[r2SCAN+rVV10] alpha-cristobalite SiO₂ (101) surface carrying 4.9 × 10¹⁴ single silanols/cm², band of the bend of OH bonded to Si (mixed with the Si-O stretch of OH bonded to Si; motion of the slab's own bonds; the higher in wavenumber of 2 such; one mode per cell) at the reacting site before the step O-HfCl3* + glycol → O-HfCl2(OCH2CH2OH)* + HCl (earlier: HfCl4 binds at O-H and loses Cl as HCl), cell area 1.6 nm²: weight of the assigned motion in the band = 47 %
[r2SCAN+rVV10] β-Si3N4(0001) with 6.0 NH2 and 6.0 NH per nm², band of the bend of CH bonded to two C and Ru (mixed with the C-C stretch of CH2 bonded to two C; the 4th highest in wavenumber of 7 such; one mode per cell) at the reacting site after the step Ru(chd)(CO)3 → Ru(chd)(CO)2* + CO (chd = 1,3-cyclohexadiene), 1.5 nm² cell (remark: the product may have lower forms): weight of the assigned motion in the band = 53 %
[r2SCAN+rVV10] bare molybdenum (110) substrate, band of the antisymmetric deformation of CH3 bonded to Mo and Si (mixed with the umbrella of CH3 bonded to Mo and Si; the lower in wavenumber of 2 such; 2 modes per cell) at the reacting site before the step F* + SiMe3* → SiMe3F (earlier: SiMe3F dissociates at its bond to F), cell area 1.1 nm²: weight of the assigned motion in the band = 62 %